Q: What does r²SCAN+rVV10 give for C10H12N2O in P-1, no. 2?
A: The electron effective mass is 3.80 electron masses.

Task: estimate the r²SCAN+rVV10 result for C14H14O2Se in P-1, no. 2.
Answer: distance to the next valence band 0.12 eV

Q: What does r²SCAN give for Sr2MgRh4Bi3 in P-4m2, no. 115?
A: The colour CIELAB (L*) is 78, the colour CIELAB (a*) is 1, the colour CIELAB (b*) is 7 and the colour CIELAB (C*) is 7.

Task: estimate the r²SCAN+rVV10 result for LaAgSe2 in P2_1/c, no. 14.
Answer: distance to the next valence band 0.14 eV